Calculated properties

| formula | space group | case | functional | remark | result |
|---|---|---|---|---|---|
| tetragonal B<sub>2</sub>Co<sub>2</sub>Y | No. 139 | - | LAK | not checked against measurements | spin-summed Fermi surface area 21.6 Å⁻²; ⟨v<sub>F</sub>⟩ 5.44 ×10⁵ m/s; DOS at E<sub>F</sub> 0.310 states/(eV atom) |
| wurtzite GaN with Y on 33.3% of the cation sites | - | (0001) film at -3% biaxial strain, one quasi-random Ga32Y16N48 cell, lowest unconstrained path found for polarization reversal in 48 formula units | PBEsol | not checked against measurements | switching barrier E<sub>b</sub> 48.0 meV per formula unit |
| gaseous SnCl2(NH2)⁺ | - | singlet, cation of: amidodichlorotin | ωB97X-D3(BJ) | - | distance from central Sn to ligand Cl 2.221 Å; internuclear separation R(Sn–N) 1.911 Å; angle subtended at Sn by two Cl atoms 120 deg; Cl-Sn-N bond angle 120 deg |
| reactant complex (RC) for the ligand-exchange reaction TaI5 + AlCl3 → TaClI4 + AlCl2I in the gas phase | - | singlet state | r2SCAN-D4//ωB97X-D3(BJ) | not checked against measurements | H(298 K) − ΣH(free reactants, 298 K) -53.5 kJ/mol |
| NiCl2(10-14) with one added NiCl2 unit | - | reaction Ni* + NH3(g) → Ni(NH3)* at the added Ni atom (originally bonded to 4 Cl), 1.44 nm² cell | rev-vdW-DF2//r2SCAN+rVV10 | not checked against measurements | ligand-uptake reaction energy -1.59 eV |
| the gas-phase dissociation OsOF3⁻ → OsOF2 + F⁻ | - | - | ωB97M-V//ωB97X-D3(BJ) | not checked against measurements | reaction energy for dissociation at 0 K 3.66 eV |
| Si<sub>0.5</sub>Ge<sub>0.5</sub>(100)-(2×1) with the single dangling bond of every dimer atom passivated by H | - | band of the symmetric Mo-O stretch of O bonded to Mo (one mode per cell) at the reacting site after the step Si-H* + MoO2Cl2 → Si-MoO2Cl* + HCl, slab model with a cell area of 1.2 nm² | rev-vdW-DF2 | one random arrangement of the alloy; the product may have lower forms | mean bond length ⟨r⟩ of the stretching bonds 1.699 Å |
| the Σ5 (210)[001] symmetric tilt grain boundary in β-Sn | - | - | r2SCAN | not checked against measurements; r2SCAN puts another bulk phase lower | W<sub>sep</sub> 0.82 J/m² |